First-principles data

Q: What does ωB97M-V//ωB97X-D3(BJ) give for gaseous TeO2 (name: tellurium dioxide)?
A: The cation relaxation energy (E_relaxed − E_neutral geometry) is -0.30 eV and the anion energy change on optimisation from the neutral molecule's geometry is -0.17 eV.

Q: What does CCSD(T)//ωB97X-D3(BJ) give for the reaction SiHFI2(g) + e⁻ → SiHFI⁺(g) + I⁻(g) + e⁻ (remark: not checked against measurements)?
A: The thermochemical threshold at 0 K is 7.87 eV.

Task: estimate the DFT (r2SCAN) result for a Ga atom (bonded to 4 O; 3.43 Å from the defect) at an O vacancy (charge +2; the missing O was bonded to 1 Ga and 2 Zn; nearest metals Zn at 2.1 Å, Zn at 3.1 Å, Zn at 3.3 Å, Zn at 3.4 Å and In at 3.4 Å) in low-density a-InGaZnO4 (ρ = 5.24 g/cm³) (remark: not checked against measurements; a learned potential made the glass; includes a lasting rearrangement of the glass; without the cell's charged background, about 0.2 eV higher per unit of positive charge; with the core hole its sign may differ).
Answer: initial-state Ga 1s binding energy relative to the average for gallium in the defect-free film 0.51 eV and Ga 1s BE shift (initial state only, same atom, defective minus pristine) 0.31 eV

Q: What does LAK on r2SCAN geometries give for an O atom (bonded to 3 In and 1 Zn; 2.85 Å from the defect) at interstitial H (charge +1; as a hydroxyl; nearest metals Zn at 2.3 Å, Zn at 2.4 Å, In at 2.7 Å, In at 2.8 Å and Ga at 2.9 Å) in amorphous multicomponent oxide with In, Ga and Zn cations in a mole ratio of 4:2:3 (remark: such values missed their lab check; a learned potential made the glass; the structure isn't a minimum in HSE06; includes a lasting rearrangement of the glass)?
A: The electric quadrupole coupling constant C_Q of the O-17 nucleus is -3.09 MHz.

Q: What does DD-r2SCAN give for the complex formed by a Li-for-Ga substitution and the H interstitial in wurtzite gallium mononitride (space group P6_3mc, no. 186) (total spin moment of 1 μB in the 0 charge state and 0 μB in the -1 charge state) (remark: from an extrapolated curve; such values missed their lab check)?
A: The Franck–Condon shift dFC in charge state 0, from the geometry of charge state -1 is 0.57 eV and the Huang-Rhys parameter for charge state 0, from the relaxed geometry of charge state -1 is 14.

Q: What does BEEF-vdW on rescaled rev-vdW-DF2 geometries give for Ag substituting for one Si atom at a depth of 0.6 Å in Co/Si-terminated CoSi(100) (Ag displaced from the lattice site after relaxation) (remark: the same calculation in rev-vdW-DF2 missed its lab check on pure metals)?
A: The energy of the impurity at this site relative to the same kind of site 4.4 Å deep (negative means more stable here) is -1.28 eV.

Task: estimate the PBEsol + Boltzmann transport with a constant mean free path result for CaRu2P2 (space group I4/mmm, no. 139) (r²SCAN geometry) (remark: not checked against measurements).
Answer: [ρ(B) − ρ(0)]/ρ(0) (orbital, B ⊥ J, mean of three axes, Bλ = 100 T nm) 0.38 %, [ρ(B) − ρ(0)]/ρ(0) (orbital, B ⊥ J, mean of three axes, Bλ = 1000 T nm) 15 %, orbital Δρ/ρ (B ∥ I, three-axis average, Bℓ = 100 T nm) 0.14 % and orbital Δρ/ρ (B ∥ I, three-axis average, Bℓ = 1000 T nm) 6.1 %

Q: What does PBE0-D3(BJ)//ωB97X-D3(BJ) give for the gas-phase electron-impact dissociative ionization SiH3(SH) + e⁻ → SH⁺ + SiH3 + 2e⁻ (remark: not checked against measurements)?
A: The thermochemical threshold at 0 K is 14.00 eV.

Task: estimate the rev-vdW-DF2 result for an ordered monolayer of the amine C6H7N (R-NH2 → RNH2*, R = phenyl) on clean Ru(0001) (4.54 × 10¹⁴ molecules/cm², 2 per cell) (remark: this kind of calculation missed its lab check; such tilts were far too large; not every molecule is bonded to the surface).
Answer: mean polar angle of the tail axes w.r.t. the surface normal 38.5 degrees

Q: What does r2SCAN+rVV10 give for trimethylaluminium on clean Ti(0001) (molecularly adsorbed at 0.84 per nm²) (remark: this method missed its lab check; the slab's magnetism is unchecked; the slab's magnetism is probably much exaggerated; counts from the monomer, though the vapour can be largely dimers; at best metastable, as a reacted form is lower in r2SCAN+rVV10)?
A: The adsorption energy (negative if bound) is -2.37 eV.

Q: What does harmonic transition-state theory on r2SCAN+rVV10//rev-vdW-DF2 give for the reaction Mo(NH2)Cl3* → MoCl3* + NH2* on Mo/N-terminated β-Mo2N(001) (remark: the same calculation in rev-vdW-DF2 missed its lab check on barriers)?
A: The 300 °C reverse rate constant per site at unit coverages, log10(k/s⁻¹) is 8.6.

Q: What does transition-state theory on rev-vdW-DF2//r2SCAN+rVV10 give for the reaction O-H* + Ru(tmm)(CO)3 → O-Ru(CO)3(tmm·H)* (Ru(tmm)(CO)3 = tricarbonyl(trimethylenemethane)ruthenium) at a full inhibitor layer of butylphosphonic acid (bound by BuPO3H2 + OH* → PC4H10O3* + H2O; 0.7 per nm²) on model SiOCH: methylated a-SiO2, 2.8 Si-CH3 nm⁻², 1.4 OH nm⁻² (surface cell area 1.45 nm², p = 10 Pa) (remark: not checked against measurements; one patch of a glass that a learned potential made; the product can fall back, so it assumes a further step that takes 1 s; the slab may have a lower form; with estimated vibrations)?
A: The log10 of the site-normalised net rate (s⁻¹) at 150 °C, parallel reactions not considered is -14.8, the log10 of the site-normalised net rate (s⁻¹) at 250 °C, parallel reactions not considered is -14.6 and the log10 of the site-normalised net rate (s⁻¹) at 350 °C, parallel reactions not considered is -14.5.

Task: estimate the PBE0-D3(BJ)//ωB97X-D3(BJ) result for the gas-phase dissociative ionization e⁻ + In(dmae) → In⁺ + dmae + 2 e⁻ (dmae: 2-dimethylaminoethoxo) (remark: not checked against measurements).
Answer: thermochemical threshold at 0 K 9.41 eV

Q: What does a collision-limit estimate on ωB97M-V//PBE0-D3(BJ) give for the gas-phase reaction Ru(dmp)3 → Ru(dmp)2 + dmp (dmp: 3-dimethylaminopropyl) (remark: not checked against measurements)?
A: The upper bound on log10(k∞/s⁻¹) at 200 °C is -1.1, the upper bound on log10(k∞/s⁻¹) at 300 °C is 2.8 and the upper bound on log10(k∞/s⁻¹) at 400 °C is 5.6.

Q: What does r2SCAN+rVV10 give for the reaction Si-C + H2O → Si-OH + H-C of one molecule with one Si-C bond in hydrogenated amorphous SiCN with 21 atomic percent hydrogen (simulated as Si46N32C26H28) (a single typical 1.9 Å bond between the attacked Si (bound to 2 N, 2 C) and the leaving C (bound to 2 H, 2 Si, angles to the bond 107°, 110°, 112°)) (remark: barely checked against measurements; the glass is a bond-switching model; other bonds change too; this glass's gap and easiest reactions may be those of defects; probably about 0.2 eV too low, to judge by coupled cluster on molecules; includes the molecule's move from another atom, where it may react more easily)?
A: The activation energy relative to the molecule's lowest-energy state next to the bond is 1.48 eV.

Task: estimate the rev-vdW-DF2 result for InMe3 adsorbed on bare Mo(110) (coverage 0.89 per nm², intact) (remark: the same calculation in r2SCAN+rVV10 missed its lab check; partly dissociated, with a bond stretched by over 18%; at best metastable, as a reacted form is lower in r2SCAN+rVV10).
Answer: adsorption energy (negative if bound) -1.84 eV

Task: estimate the r2SCAN+rVV10 result for the etch step (*N)3SiF + HF(g) → (*N)2SiF2 + *NH (HF breaking the Si-N back bond) on a-Si3N4 with 4.3 NH2/nm² and 4.3 NH/nm² (cleavage of the 1.75 Å bond of the Si initially coordinated by F at 1.61 Å and N at 1.74, 1.74 and 1.75 Å, cell area 1.16 nm²) (remark: its edge-sharing tetrahedra may be unusually reactive; one patch of a glass that a learned potential made; one site of one small amorphous model; the surface is metastable, as it has a lower form).
Answer: Si–F distance of the newly created bond at the product geometry 1.61 Å and N–H distance of the newly created bond at the product geometry 1.01 Å

Q: What does rev-vdW-DF2 give for SiMe3(NHSiMe3) adsorbed on bare CoSi2(111), ending in a Si-Co-Si trilayer (molecularly adsorbed at 0.91 per nm²) (remark: not checked against measurements)?
A: The adsorption energy (negative if bound) is -0.60 eV.

Task: estimate the PBE0-D3(BJ)//ωB97X-D3(BJ) result for the gas-phase dissociative ionization e⁻ + AlCl2(Me-amd) → AlCl(Me-amd) + Cl⁺ + 2 e⁻ (Me-amd: N,N'-dimethylacetamidinato) (remark: not checked against measurements).
Answer: thermochemical threshold at 0 K 18.19 eV

Task: estimate the r2SCAN ΔSCF on r2SCAN+rVV10 geometries result for an N atom (bonded to N) of intact adsorbed N2 on bare RuAl(110) (coverage 1.00 per nm²) (remark: not checked against measurements).
Answer: shift in the nitrogen 1s binding energy with respect to nitrogen bonded to nitrogen in gaseous N2, once the adsorbate-free surface's work function is added -6.54 eV, ΔBE_initial(N 1s) vs N bonded to N in gas-phase N2 (adsorbate-free surface WF added) -0.51 eV and core-hole relaxation part of the work-function-corrected ΔEB(N 1s) w.r.t. N bound to a neighbouring N in gas-phase N2 (adsorbate-free surface's φ added) -6.03 eV

Task: estimate the r2SCAN+rVV10 result for the band of the O-H stretch of OH bonded to two La (mixed with the O-H stretch of OH bonded to three La; one mode per cell) on hydroxylated hexagonal La2O3(0001) with 10.0 × 10¹⁴ OH per cm² (in-plane cell area of 1.2 nm²) (remark: such values missed their lab check in r2SCAN+rVV10; one of several forms of this termination).
Answer: ω_harm 3797 cm-1, anharmonic frequency (Morse estimate) 3609 cm-1 and ν̃_harm with H replaced by ²H 2763 cm-1

Task: estimate the harmonic transition-state theory on rev-vdW-DF2 result for surface decomposition of CH3CH2CH2C* to CH3CH2CHC* + H* on the Si termination of tetragonal-phase WSi2(112) (remark: this method missed its lab check on barriers).
Answer: 200 °C forward rate constant, log10(k/s⁻¹) 3.0, 300 °C forward rate constant, log10(k/s⁻¹) 4.8, 400 °C forward rate constant, log10(k/s⁻¹) 6.1 and 300 °C reverse rate constant per site at unit coverages, log10(k/s⁻¹) 5.1

Task: estimate the ωB97M-V//ωB97X-D3(BJ) result for the gas-phase dissociation AlMe(NMe2)2⁺ → AlMe(NMe2)⁺ + NMe2 (remark: not checked against measurements).
Answer: ΔE_diss(0 K) 2.58 eV

Task: estimate the transition-state theory on HSE06-D3(BJ)//r2SCAN+rVV10 result for the reaction O-H* + MoCl5 → O-MoCl4* + HCl at a full inhibitor layer of acetylacetone (enol) (bound by Hacac + OH* → C5H7O2* + H2O; 2.0 per nm²) on a-TiO2 slab with 4.1 surface OH per nm² (surface cell area 1.46 nm², p = 10 Pa) (remark: not checked against measurements; one patch of a glass that a learned potential made; with estimated vibrations).
Answer: Arrhenius parameter Ea for the rate constant from the adsorbed state at 400 °C 0.28 eV, log10 k_fwd (k_fwd in s⁻¹, adsorbed reactant) at 400 °C 9.8, lg(k_rev/s⁻¹), T = 400 °C 6.6 and log10 of the reaction probability per impingement at T = 400 °C -0.1

Q: What does HSE06-D3(BJ)//r2SCAN+rVV10 give for the reaction Hf* + 4 F* + SiI4(g) → Hf vacancy + HfF3I(g) + SiFI3(g) at a top Hf atom (originally bonded to 5 F and 1 O) on amorphous HfO2 with 6.7 F/nm² (surface area of 1.19 nm² per cell) (remark: r2SCAN+rVV10 missed its lab check on which materials etch; one patch of a glass that a learned potential made; the surface is metastable, as it has a lower form)?
A: The overall energy of reaction per atom etched is 3.83 eV.

Q: What does r2SCAN + harmonic transition-state theory give for O vacancy near the amorphous HfO2/amorphous In2O3 interface (6.5 Å into the amorphous In2O3 from interface 1, total charge +2, reaction: H in the O vacancy + H on a nearby anion → the vacancy + H2) (remark: one path at one site in one model; the reactants have a lower arrangement; only H's modes are counted; no tunnelling; not checked against measurements)?
A: The forward H/D kinetic isotope effect at 125 °C is 2.9 and the forward H/D kinetic isotope effect at 400 °C is 2.1.

Task: estimate the BEEF-vdW on rescaled rev-vdW-DF2 geometries result for substitutional I at the Al site 4.9 Å below the Al/Sc-terminated Al3Sc(111) surface (remark: the same calculation in rev-vdW-DF2 missed its lab check on pure metals).
Answer: reaction energy for substituting I for Al, consuming HI(g) and yielding ½ H2(g) and Al(s) 2.37 eV

Task: estimate the LAK result for Nb4V2Si5 (space group Ibam) (r2SCAN structure, axes c < a < b).
Answer: areal ballistic conductance for transport normal to the (111) plane 0.420 ×10¹⁵ S/m²

Q: What does rev-vdW-DF2 give for an ordered monolayer of the thiol C12H23F3S (R-SH → RS* + H*, R = 12,12,12-trifluorododecyl, H* on a surface anion) on pristine m-WO3(001) (1.84 × 10¹⁴ molecules/cm², 1 per cell) (remark: this kind of calculation missed its lab check; such tilts were far too large; protons moved, so the layer isn't quite the equation's product)?
A: The cant angle of the chains from the surface normal is 70 degrees.

Task: estimate the r2SCAN+rVV10 result for a free-standing (-111) film of 2 cation layers cut from monoclinic (P21/c) ZrO2 (with 4 H2O taken up on each face per 44 Å² cell) (remark: not checked against measurements).
Answer: effective coordination number in cation layer 1 from the surface, averaged over both faces 6.7

Task: estimate the DD-PBE0 on HSE06 geometries result for a Cr-for-In substitution in c-diindium trioxide (charge +1, spin 1, on the In site with 6 O at a mean 2.19 Å, about C2 symmetry, nucleus: In with 6 O at 2.13 to 2.26 Å, 3.33 Å from the atom with the most spin, mean of 2 alike) (remark: the isotropic part lacks core polarization).
Answer: Fermi contact hyperfine parameter a of ¹¹⁵In 45.2 MHz and b(¹¹⁵In) (A∥ = a + 2b) 1.74 MHz

Q: What does r2SCAN+rVV10 give for polar orthorhombic (Pca21) HfO2 with Gd on 3.12% of the cation sites and Nb on 3.12% of the cation sites (stress-free, one quasi-random Hf30GdNbO64 cell) (remark: not checked against measurements)?
A: The BH is 223 GPa and the modulus of rigidity (Hill average) is 118 GPa.